First-principles data

4H-SiC (P63mc) doped with cadmium to 3.0×10²¹ cm⁻³ (6.25% of the carbon sites), periodic array of neutral dopants, site beside 4 Si (hexagonal), at the undoped r2SCAN lattice, site symmetry 3m, no spin-orbit coupling by HSE06 on r²SCAN geometries (remark: not checked against measurements; the structure may be peculiar to so small a cell; another form is close in energy, and other methods may prefer it) => doping-induced shift of the lowest sublevel of the split valence band edge -0.274 eV, weight of the lowest split VBM level in the spectral function 72 %, energy of the second-lowest VBM-derived level in the doped crystal relative to the undoped VBM 4.686 eV, spectral weight of the second-lowest sublevel of the split valence band edge 7 %
selenium-doped cubic BN (space group F-43m), 3.12% N-site substitution, 2.7×10²¹ cm⁻³, periodic array of neutral dopants, at the undoped r2SCAN lattice, no spin-orbit coupling by LAK on r²SCAN geometries (remark: not checked against measurements) => doping-induced shift of the lowest sublevel of the split valence band edge -1.245 eV, weight of the lowest split VBM level in the spectral function 9 %, energy of the second-lowest VBM-derived level in the doped crystal relative to the undoped VBM 0.163 eV, spectral weight of the second-lowest sublevel of the split valence band edge 89 %
As-doped CdTe (F-43m, 2.3×10²⁰ cm⁻³, 1.56% of Te sites substituted), periodic array of neutral dopants, at the undoped r2SCAN+rVV10 lattice, no spin-orbit coupling by LAK on r²SCAN geometries (remark: not checked against measurements) => doping-induced shift of the lowest sublevel of the split valence band edge -0.250 eV, weight of the lowest split VBM level in the spectral function 9 %, energy of the second-lowest VBM-derived level in the doped crystal relative to the undoped VBM 0.055 eV, spectral weight of the second-lowest sublevel of the split valence band edge 91 %
arsenic-doped γ-InSe, R3m, with As substituting for 2% of the Se atoms (3.4×10²⁰ /cm³), bulk layered crystal, periodic array of neutral dopants, site beside 3 In (in its layer's lower half, along z), at the undoped r2SCAN+rVV10 lattice, site symmetry 3m, no spin-orbit coupling by LAK on r²SCAN+rVV10 geometries (remark: not checked against measurements; another form is close in energy, and other methods may prefer it) => doping-induced shift of the lowest sublevel of the split valence band edge -0.483 eV, weight of the lowest split VBM level in the spectral function 10 %, energy of the second-lowest VBM-derived level in the doped crystal relative to the undoped VBM 0.104 eV, spectral weight of the second-lowest sublevel of the split valence band edge 90 %
γ-InSe (R3m) with N on 3.12% of the Se sites (5.3×10²⁰ cm⁻³), bulk layered crystal, periodic array of neutral dopants, site beside 3 In (in its layer's upper half, along z), at the undoped r2SCAN+rVV10 lattice, site symmetry 3m, no spin-orbit coupling by LAK on r²SCAN+rVV10 geometries (remark: not checked against measurements; another form is close in energy, and other methods may prefer it; its carriers are neither clearly free nor bound; the valence band edge is ill-defined) => doping-induced shift of the lowest level of the split valence band edge (minority spin) -0.244 eV, spectral weight of the lowest sublevel of the split VB edge for minority spin 43 %, shift due to doping of the second-lowest minority-spin level arising from the splitting of the valence band maximum (VBM) 0.309 eV, spectral weight of the second-lowest minority-spin level derived from the valence-band edge 52 %
Zn2SnO4 (P4122) with 25% of the Sn sites occupied by Ge (3.1×10²¹ cm⁻³), periodic array of neutral dopants, at the undoped r2SCAN lattice, no spin-orbit coupling by LAK on r²SCAN geometries (remark: not checked against measurements) => doping-induced shift of the lowest sublevel of the split valence band edge -0.021 eV, weight of the lowest split VBM level in the spectral function 22 %, energy of the second-lowest VBM-derived level in the doped crystal relative to the undoped VBM 0.030 eV, spectral weight of the second-lowest sublevel of the split valence band edge 51 %, ΔE on doping of the third-lowest level into which the VB edge splits 0.088 eV, spectral weight of the third-lowest split valence-band-edge level 24 %
MgZnO2 (space group 26, Pmc2₁) with an Mo concentration of 6.6×10²⁰ cm⁻³ on Mg sites (3.12% of them), ordered alloy, periodic array of neutral dopants, at the undoped r2SCAN lattice, site symmetry 1, no spin-orbit coupling by DFT-r2SCAN (remark: not checked against measurements; another form is close in energy, and other methods may prefer it) => energy of the lowest majority-spin VBM-derived level relative to the undoped VBM -0.062 eV, share of the majority-spin VBM spectral weight carried by the lowest split level 31 %, dopant-induced shift ΔE of the second-lowest sublevel of the majority-spin valence-band edge 0.017 eV, spectral weight of the 2nd-lowest sublevel of the split VB edge for majority spin 57 %
S-doped InGaZnO4 (R3m, 2.78% of O sites substituted, 1.4×10²¹ cm⁻³), crystal with Ga and Zn in separate layers, periodic array of neutral dopants, site beside 1 Ga and 3 Zn, at the undoped r2SCAN lattice, site symmetry m, no spin-orbit coupling by DFT-r2SCAN (remark: not checked against measurements; another form is close in energy, and other methods may prefer it) => doping-induced shift of the lowest sublevel of the split valence band edge -0.289 eV, weight of the lowest split VBM level in the spectral function 32 %, energy of the second-lowest VBM-derived level in the doped crystal relative to the undoped VBM 0.265 eV, spectral weight of the second-lowest sublevel of the split valence band edge 56 %